[HSE06] Si monovacancy near the interface between Si2N2O and Si(001), 0.9 Å into Si from interface 1, site bonded to 2 N and 2 Si (remark: one site in one model; the carrier is trapped on other atoms nearby; its rebonding leaves an atom further out short of a bond): net spin magnetic moment in charge state -1 = 1 μB, shortest distance between neighbouring atoms across the vacancy, N-Si, charge state -1 = 1.78 Å, Hirshfeld spin on the main spin-bearing atom, Si, q = -1 = 0.35 μB
[HSE06] missing oxygen atom with 2 added fluorine atoms near the Si(001)/Si4O5N2 interface, z = 0.6 Å into Si, with z = 0 at interface 2 (remark: one site in one model): net spin magnetic moment in charge state 0 = 0.00 μB
[HSE06] Si dangling bond (backed by three N) after S addition, near the SiO2/Si3N4 interface, at a depth of 6.8 Å in amorphous Si3N4 from interface 1 (remark: one site in one model; the passivant also bonds to other atoms; its rebonding leaves an atom further out short of a bond): net spin magnetic moment in charge state 0 = 1 μB, shortest bond distance from the S atom, to a neighbouring N, charge state 0 = 1.741 Å, net atomic charge on the S atom from IAO population analysis, charge state 0 = 0.05 e, Hirshfeld spin on the main spin-bearing atom, Si, q = 0 = 0.57 μB
[HSE06] near-interfacial V_O defect with one Se atom added, a-SiO2 on a-InGaZnO4, at a depth of 1.3 Å in amorphous InGaZnO4 from interface 1 (remark: one site in one model): net spin magnetic moment in charge state +3 = 1 μB, shortest bond distance from the Se atom, to a neighbouring O, charge state +3 = 1.876 Å, net atomic charge on the Se atom from IAO population analysis, charge state +3 = 0.56 e, Hirshfeld spin on the main spin-bearing atom, Se, q = +3 = 0.64 μB
[HSE06] C_Si–H complex near the SiO2/4H-SiC(11-20) interface, depth 2.3 Å in 4H-SiC, interface 1 (remark: one site in one model; its depth differs with its charge): net spin magnetic moment in charge state +1 = 0.00 μB
[HSE06] an O vacancy near the interface of GeO2 on Ge(111), 3.0 Å into the amorphous GeO2 from interface 1, at a site bonded to 2 Ge (remark: one site in one model): net spin magnetic moment in charge state +1 = 1 μB, d_min(Ge–Ge) across the vacancy, q = +1 = 5.36 Å, Hirshfeld spin on the main spin-bearing atom, Ge, q = +1 = 0.50 μB
[HSE06] W on Hf's site near the interface of monoclinic HfO2(001) on amorphous SiO2, 1.1 Å into the monoclinic HfO2 from interface 2, at a site bonded to 7 O (remark: one site in one model): net spin magnetic moment in charge state +1 = 1 μB, shortest bond distance from the W atom, to a neighbouring O, charge state +1 = 1.862 Å, net atomic charge on the W atom from IAO population analysis, charge state +1 = 1.88 e, Hirshfeld spin on the main spin-bearing atom, W, q = +1 = 0.74 μB
[HSE06] interstitial O atom in the vicinity of the a-HfO2/a-InGaZnO4 interface, 0.8 Å into the amorphous InGaZnO4 from interface 2, bonded to 1 Hf + 1 In + 1 O at charge +1, bonded to 1 Ga + 2 Hf at charge -2 (remark: one site in one model): net spin magnetic moment in charge state -2 = 0.00 μB, shortest bond distance from the O atom, to a neighbouring Ga, charge state -2 = 1.934 Å, net atomic charge on the O atom from IAO population analysis, charge state -2 = -0.81 e
[HSE06] O vacancy with added H near the interface of amorphous SiO2 on β-Ga2O3(-201), β-Ga2O3, d = 1.0 Å from interface 1 (remark: one site in one model; the passivant doesn't stay bonded at the defect; its depth differs with its charge): net spin magnetic moment in charge state +2 = 1 μB, shortest bond distance from the H atom, to a neighbouring O, charge state +2 = 0.982 Å, net atomic charge on the H atom from IAO population analysis, charge state +2 = 0.37 e, Hirshfeld spin on the main spin-bearing atom, Ga, q = +2 = 0.16 μB
[HSE06] interstitial H near the interface of Si3N4 on Si(111), 5.8 Å into the Si from interface 1, bonded to 2 Si at charge +1, bonded to 1 Si at charge -1 (remark: one site in one model): net spin magnetic moment in charge state 0 = 1 μB, shortest bond distance from the H atom, to a neighbouring Si, charge state 0 = 1.601 Å, net atomic charge on the H atom from IAO population analysis, charge state 0 = -0.10 e, Hirshfeld spin on the main spin-bearing atom, Si, q = 0 = 0.24 μB
[HSE06] C on Ga's site with added H near the interface of SiO2 on the polar faces of GaN, 3.7 Å inside GaN from interface 1, SiO2/GaN on the (0001) Ga face (remark: one site in one model; the passivant doesn't stay bonded at the defect): net spin magnetic moment in charge state +2 = 0.00 μB
[HSE06] interstitial O near the interface of amorphous HfO2 on amorphous InGaZn4O7, 0.5 Å into the amorphous InGaZn4O7 from interface 1, bonded to 2 O at charge +2, bonded to 2 Hf + 1 Zn at charge -2 (remark: one site in one model; its depth differs with its charge): net spin magnetic moment in charge state +1 = 1 μB, O–O bond length, the shortest bond of the O atom, in charge state +1 = 1.432 Å, net atomic charge on the O atom from IAO population analysis, charge state +1 = -0.49 e, Hirshfeld spin on the main spin-bearing atom, O, q = +1 = 0.61 μB
[HSE06] O vacancy near the interface of nitrided SiO2 on Si0.75Ge0.25(110) strained to Si, d = 3.4 Å from interface 1 into a-SiO2, local coordination 2 × Si (remark: one site in one model): net spin magnetic moment in charge state 0 = 0.00 μB, d_min(Si–Si) across the vacancy, q = 0 = 2.50 Å
[HSE06] O vacancy near the amorphous La2O3/amorphous HfO2 interface, d = 2.3 Å from interface 1 into a-La2O3, local coordination 4 × La (remark: one site in one model): net spin magnetic moment in charge state -2 = 0.00 μB, d_min(La–La) across the vacancy, q = -2 = 3.61 Å, Hirshfeld spin on the main spin-bearing atom, La, q = -2 = 0.10 μB
[HSE06] interstitial O atom in the vicinity of the a-HfO2/a-InGa3Zn2O8 interface, inside the amorphous HfO2 film, 3.4 Å off interface 2, +2 state bonded to 2 hafnium and 1 oxygen, -2 state bonded to 3 hafnium (remark: one site in one model): net spin magnetic moment in charge state +1 = 1 μB, O–O bond length, the shortest bond of the O atom, in charge state +1 = 1.287 Å, net atomic charge on the O atom from IAO population analysis, charge state +1 = -0.20 e, Hirshfeld spin on the main spin-bearing atom, O, q = +1 = 0.45 μB
[HSE06] an N dangling bond (backed by two Si) with added F near the interface of Si3N4 on the polar faces of GaN, 2.7 Å into the amorphous Si3N4 from interface 1, the Ga face, (0001), of GaN against Si3N4 (remark: one site in one model; the passivant doesn't stay bonded at the defect; the defect moves or rebonds away from this site): net spin magnetic moment in charge state -2 = 0.00 μB, shortest bond distance from the F atom, to a neighbouring Ga, charge state -2 = 1.766 Å, net atomic charge on the F atom from IAO population analysis, charge state -2 = -0.55 e
[HSE06] Ga dangling-bond site backed by three N and substituted with Ge, near the interface of Si3N4 on the polar orientations of Al0.25Ga0.75N, 0.6 Å inside Al0.25Ga0.75N from interface 1, where its (0001) metal face meets Si3N4 (remark: one site in one model): net spin magnetic moment in charge state 0 = 0.00 μB, shortest bond distance from the Ge atom, to a neighbouring N, charge state 0 = 2.018 Å, net atomic charge on the Ge atom from IAO population analysis, charge state 0 = 0.61 e
[HSE06] silicon vacancy near the interface between SiO2 and Si0.5Ge0.5(001) strained to the Si lattice, in the Si0.5Ge0.5, 2.2 Å away from interface 1, site bonded to 2 germanium and 2 silicon atoms (remark: one site in one model): net spin magnetic moment in charge state -2 = 0.00 μB, shortest distance between neighbouring atoms across the vacancy, Si-Ge, charge state -2 = 2.56 Å
[HSE06] near-interface carbon interstitial in Al2O3/4H-SiC(0001), 4.4 Å deep in a-Al2O3 on C-face 4H-SiC (000-1), interface 2, bonded to 1 Al and 2 O in charge state +2, to 3 Al and 1 O in charge state -2 (remark: one site in one model): net spin magnetic moment in charge state +2 = 0.00 μB, shortest bond distance from the C atom, to a neighbouring O, charge state +2 = 1.256 Å, net atomic charge on the C atom from IAO population analysis, charge state +2 = 0.31 e
[HSE06+D3(BJ)] O dangling bond (backed by three Hf) with F in place of the O near the interface of amorphous HfO2 on monolayer MoS2, at a depth of 1.5 Å in amorphous HfO2 from interface 2 (remark: one site in one model): net spin magnetic moment in charge state 0 = 0.00 μB, shortest bond distance from the F atom, to a neighbouring Hf, charge state 0 = 2.110 Å, net atomic charge on the F atom from IAO population analysis, charge state 0 = -0.52 e
[RPBE-D3(0) on r2SCAN+rVV10 geometries] h-BN monolayer (free-standing) with a four-atom hole from one N and its three neighbours, 6 rim atoms each holding one H, plus one Br atom, in its as-landed position: M_tot (spin) = 1 μB
[HSE06-D3(BJ) on r2SCAN+rVV10 geometries] single Cl atom on free-standing graphene with a divacancy whose 4 edge carbons are substituted by O, transition-state structure for through-plane transport (remark: bonds of the sheet break open; the spin state depends on the k-mesh): M_tot (spin) = 1 μB
[HSE06] interstitial O atom in the vicinity of the a-HfO2/a-In2O3 interface, inside the amorphous In2O3 film, 5.0 Å off interface 2, +2 state bonded to 2 indium and 1 oxygen, -2 state bonded to 3 indium (remark: one site in one model; its depth differs with its charge): net spin magnetic moment in charge state +2 = 0.00 μB, O–O bond length, the shortest bond of the O atom, in charge state +2 = 1.415 Å, net atomic charge on the O atom from IAO population analysis, charge state +2 = -0.41 e
[r2SCAN] one excess Sn atom in amorphous Si-rich silicon nitride (SiN) hydrogenated to 13 at.% H, charge state q = 0, arithmetic mean over cells (remark: the glass is a bond-switching model): N↑ − N↓ in the initial state of migration = 0.0 μB, Sn nearest-neighbor distance before migration = 2.13 Å, glass strain energy at the initial minimum of the migration path = 3.62 eV
[HSE06] interstitial H near the interface of Al2O3 on cation-terminated In0.5Ga0.5As(001), 0.4 Å into the amorphous Al2O3 from interface 1, the upper cation-terminated (001) face of In0.5Ga0.5As against Al2O3, bonded to 1 O at charge +1, bonded to 1 In at charge -1 (remark: one site in one model; the H stays a proton, with its electrons on the stack's own atoms; a charge may be bound only by the small cell): net spin magnetic moment in charge state 0 = 1 μB, shortest bond distance from the H atom, to a neighbouring O, charge state 0 = 0.970 Å, net atomic charge on the H atom from IAO population analysis, charge state 0 = 0.38 e, Hirshfeld spin on the main spin-bearing atom, In, q = 0 = 0.29 μB
[HSE06] an O vacancy with added H near the interface of amorphous Hf0.5Zr0.5O2 on amorphous SiO2, 0.3 Å into the amorphous Hf0.5Zr0.5O2 from interface 1 (remark: one site in one model): net spin magnetic moment in charge state 0 = 1 μB, shortest bond distance from the H atom, to a neighbouring Si, charge state 0 = 1.495 Å, net atomic charge on the H atom from IAO population analysis, charge state 0 = -0.20 e, Hirshfeld spin on the main spin-bearing atom, Zr, q = 0 = 0.58 μB
[r2SCAN+rVV10] one Cl2 molecule on unsupported graphene containing a single-hexagon pore of six vacant sites, dissociatively chemisorbed (remark: one such state, which may not be the lowest): M_tot (spin) = 0.00 μB, largest antiparallel atomic moment, magnitude in the PAW sphere = 0.55 μB, largest local magnetic moment (magnitude, within the PAW sphere) = 0.55 μB
[HSE06] Si dangling bond (backed by one Ge, one O and one Si) with As in place of the Si near the interface of HfO2/SiO2 on Si0.5Ge0.5(001) strained to Si, 0.6 Å into the Si0.5Ge0.5 from interface 1, its upper (001) face against SiO2 (remark: one site in one model): net spin magnetic moment in charge state -2 = 0.00 μB, shortest bond distance from the As atom, to a neighbouring Si, charge state -2 = 2.308 Å, net atomic charge on the As atom from IAO population analysis, charge state -2 = -0.39 e
[HSE06] N_O substitutional defect near the SiO2/Al0.25Ga0.75N interface, polar-face model, 5.5 Å into amorphous SiO2 from interface 2 (N face, (000-1), of Al0.25Ga0.75N), site bonded to 2 Si (remark: one site in one model): net spin magnetic moment in charge state 0 = 1 μB, shortest bond distance from the N atom, to a neighbouring Si, charge state 0 = 1.685 Å, net atomic charge on the N atom from IAO population analysis, charge state 0 = -0.79 e, Hirshfeld spin on the main spin-bearing atom, N, q = 0 = 0.76 μB
[HSE06-D3(BJ) on r2SCAN+rVV10 geometries] one carbon atom on defect-free free-standing single-layer hexagonal BN, in its as-landed position: M_tot (spin) = 2 μB, calculated Γ–Γ electronic gap with 72 membrane atoms per supercell = 3.54 eV
[HSE06] near-interface H interstitial at Al2O3 on Al0.25Ga0.75N(0001), amorphous Al2O3 side of interface 2, 4.6 Å in, Al0.25Ga0.75N N face (000-1), bonds to 1 O when q = +1, to 2 Al when q = -1 (remark: one site in one model): net spin magnetic moment in charge state 0 = 1 μB, net atomic charge on the H atom from IAO population analysis, charge state 0 = 0.07 e, Hirshfeld spin on the main spin-bearing atom, H, q = 0 = 0.48 μB
[HSE06] 2% biaxially compressed free-standing ML 2H-WS2 containing one Ti_W defect (remark: the spin is unsure; such sites, shapes and spins missed their lab check): N_↑ − N_↓ (q = +1) = 3 μB, N_↑ − N_↓ (q = 0) = 2 μB